DFT results

ZrTiGe (space group P4/nmm), no spin by r2SCAN -> ΔE<sub>f</sub> -0.8 eV per atom